Calculated properties

Q: What does r²SCAN on r²SCAN+rVV10 geometries give for intact adsorbed Zr(NMe2)4 on Ru(0001) fully covered with fcc-site H (surface concentration Γ = 0.99 nm⁻²) (remark: partly dissociated, with a bond stretched by over 18%; a bond of the surface opens)?
A: The WF after adsorption is 3.72 eV.

Q: What does r²SCAN on r²SCAN+rVV10 geometries give for reacted MeOH (split into CH3O (on Mo) and H (on Mo)) on bare Mo(110) surface (surface concentration Γ = 0.89 nm⁻²) (remark: other products may be lower)?
A: The WF after adsorption is 4.15 eV.